DFT results

We ran DFT-LDA on rutile-phase TiO2 containing 1 Al and 1 Ta in place of Ti atoms per 8 formula units (+2% biaxially strained (110) film, most favorable arrangement found, P1 structure, a ≤ b in the ideal rutile setting, single-domain fixed-strain response at 0 K) (remark: the same calculation in r2SCAN+rVV10 missed its lab check; for one orientation of the dopants; seems to include a switch that may be irreversible; the cell is polar, so this may be a frozen ferroelectric's response; r2SCAN+rVV10 missed a lab check of how strain shifts anatase's soft mode; undoped rutile TiO2 comes out much too soft) and found that its polarisation response to a 1 MV/cm field normal to the film, in the more polarisable sense is 16.77 μC cm⁻² and its energy density ∫E dP on charging to 1 MV/cm in the softer of the two out-of-plane directions is 4.58 J/cm³.

When the perovskite modification of BaTiO3 ((110) film coherently strained by 0% in plane, R3m, pseudocubic frame with a ≤ b, monodomain at 0 K and fixed strain) is calculated with DFT-LDA (remark: the same calculation in r2SCAN+rVV10 missed its lab check; seems to include a switch that may be irreversible; the cell is polar, so this may be a frozen ferroelectric's response; r2SCAN+rVV10 missed a lab check of how strain shifts anatase's soft mode), the polarisation response to a 1 MV/cm field normal to the film, in the more polarisable sense is 52.53 μC cm⁻² and the energy density ∫E dP on charging to 1 MV/cm in the softer of the two out-of-plane directions is 3.77 J/cm³.